DFT results

Formula, Space group, Case, Functional, Result
Cr2Al3Y3O12, Ia-3d, (110) face, r²SCAN, surface energy per unit area 2.4 J/m2
Zr2BiO2, I4/mmm, -, r2SCAN+rVV10, bulk modulus K 147 GPa
AlZr3N, Cmcm, -, r²SCAN, ΔE for the lowest-energy site swap of two unlike atoms 3.31 eV
Ga2Co5Mn, P4/mmm, -, r²SCAN, rigidity modulus 95 GPa; Young's modulus E 243 GPa
Co5Fe2, C2/m, (112) face, the study of adsorption in BEEF-vdW (on RPBE's structures), BEEF-vdW ensemble uncertainty in the O adsorption energy 0.22 eV
PdLa2Ge, P21/m, (20-1) face, r²SCAN, electron work function 2.6 eV
Y4BiIn3As8O32, I-42m, -, r²SCAN, r2SCAN-calculated ε_inf 3.64
La4Mg, I4/mmm, -, r²SCAN, average volume per atom 36 Å3/atom
BiNi16Mn15, Fm-3m, (110) face, r²SCAN, surface energy per unit area 1.8 J/m2
W8ScBa7O32, P1, -, PBEsol, D_calc 6.58 g/cm3; energy above the convex hull of competing phases 61 meV atom⁻¹
stannite-type GaZn2CuSe4, -, "(001) face, slab: large", the study of adsorption in HSE06+D4 (starting from r2SCAN's structures), HSE06-D4 adsorption energy of CO -0.27 eV
RbCdBi, P4/nmm, -, r2SCAN+rVV10, rigidity modulus 10 GPa; Young's modulus E 26 GPa
DyBeGe, P-6m2, -, r²SCAN, elongation of the equilibrium crystal shape 1; flatness of the equilibrium crystal habit 1.064; Wulff-averaged surface energy 1.51 J/m2; E_f of a 5 nm nanoparticle -0.544 eV/atom; equilibrium crystal shape (ECS) sphericity Ψ 0.93
orthorhombic strontium hafnate, Pnma, interstitial C atom (C_i), r²SCAN, binding energy of a single interstitial C atom -5.81 eV; volume change on inserting one C atom 11.9 Å^3; net cell magnetic moment change ΔM for one added C atom 2 Bohr magnetons
Zn3Sb2, C2/m, -, r2SCAN+rVV10, magnetization M 0.0 Bohr magnetons per atom
ordered Mg1.5Zn0.5Au3, P21/m, -, r²SCAN, formation energy per atom -0.5 eV/atom